Simulation summary

## elementary step HCl* → Cl* + H* on O/Mo(110) (O precoverage 10.7 nm⁻²), supercell area of 1.12 nm²
harmonic transition-state theory on r2SCAN+rVV10//rev-vdW-DF2 results
remark: the same calculation in rev-vdW-DF2 missed its lab check on clean surfaces' barriers; the layer rearranges into a lower form than its reference; the layer has a lower arrangement that the search missed; the saddle is mainly another motion than the bond's breaking
log10 of the backward rate constant in s⁻¹ (300 °C, per site at unit coverages): -4.9